DFT results

- O interstitial in amorphous In-Ga-Zn-O (In:Ga:Zn = 3:1:1), site geometry at q = 0: peroxide, O(1)–In 2.19, 2.24 Å, O(2)–Zn 2.05 Å, O(2)–In 2.21, 2.22 Å: r2SCAN (remark: a learned potential made the glass; not checked against measurements, and a related check on crystals missed; a single hole may be bound too weakly; one site in one model) Ec − ε(0/-) 0.43 eV, Ec − ε(-/2-) 0.45 eV, ε(0/-) − Ev 0.71 eV, ε(-/2-) − Ev 0.69 eV
- peroxide-type STH defect (q = +2) in a-InGaZnO4 (low density, 5.53 g cm⁻³), on atoms within a few angstroms of one oxygen site at the valence band top, originally bonded to gallium at 1.83 Å and zinc at 1.90 and 1.91 Å: DD-PBE0 (remark: a learned potential made the glass; not checked against measurements, and a related check on crystals missed; one site in one model) Ec − ε(2+/0) 2.52 eV, ε(2+/0) − Ev 1.26 eV
- one F atom replacing one O atom in amorphous In-Ga-Zn oxide (In:Ga:Zn atomic ratio 5:1:6), oxygen position formerly bound to one gallium (1.84 Å) and two indium atoms (2.06, 2.16 Å): r2SCAN (remark: a learned potential made the glass; not checked against measurements; one site in one model; includes a lasting rearrangement of the glass; in a larger cell the conduction band may take its electrons) Ec − ε(+/-) -0.98 eV
- one F atom replacing one O atom in amorphous In-Ga-Zn oxide (In:Ga:Zn atomic ratio 2:3:1), oxygen position formerly bound to one gallium (1.83 Å) and two indium atoms (2.01, 2.33 Å): DD-PBE0 (remark: a learned potential made the glass; not checked against measurements; one site in one model; the ion has left its site, so it's more like an interstitial near a neutral vacancy) Ec − ε(+/-) 0.42 eV
- interstitial oxygen in amorphous indium zinc oxide (In:Zn = 1:1), at a site where it rests at charge 0 as a peroxide ion, with O bonded to Zn at 2.04 Å, In at 2.21 Å, Zn at 2.27 Å, and O bonded to Zn at 2.07 Å, In at 2.17 Å, Zn at 2.28 Å: HISS (remark: a learned potential made the glass; not checked against measurements, and a related check on crystals missed; one site in one model) Ec − ε(0/2-) 0.90 eV, ε(0/2-) − Ev 1.93 eV
- interstitial oxygen in amorphous indium gallium oxide (In:Ga = 1:1), at a site where it rests at charge 0 as a peroxide ion, with O bonded to In at 2.17 Å, In at 2.19 Å, and O bonded to Ga at 1.96 Å, Ga at 2.20 Å, In at 2.29 Å: HISS (remark: a learned potential made the glass; not checked against measurements, and a related check on crystals missed; a single hole may be bound too weakly; one site in one model) Ec − ε(0/-) 0.74 eV, Ec − ε(-/2-) 1.95 eV, ε(0/-) − Ev 3.05 eV, ε(-/2-) − Ev 1.83 eV
- one N atom replacing one O atom in amorphous In-Ga-Zn oxide (In:Ga:Zn atomic ratio 3:2:1), where the host O had one 1.97 Å bond to Ga and three bonds to In of 2.12, 2.19 and 2.22 Å: HSE06 (remark: a learned potential made the glass; not checked against measurements, and a related check on crystals missed; a single hole may be bound too weakly; one site in one model) Ec − ε(+/0) 1.08 eV, Ec − ε(0/-) 0.59 eV, ε(+/0) − Ev 1.30 eV, ε(0/-) − Ev 1.79 eV
- N on O's site in amorphous Ga-Zn oxide (Ga:Zn = 1:5), at an O site originally bonded to Zn at 1.82 Å, Zn at 2.05 Å, Zn at 2.12 Å, Zn at 2.18 Å: HISS (remark: a learned potential made the glass; not checked against measurements, and a related check on crystals missed; one site in one model) Ec − ε(+/-) 1.68 eV, ε(+/-) − Ev 1.70 eV